{"formula": "fluorite titanium dioxide", "xc": "DFT-LDA", "remark": "doubtful: it includes the strain energy of another functional's geometry", "energy relative to the anatase structure [meV/atom]": 214.1}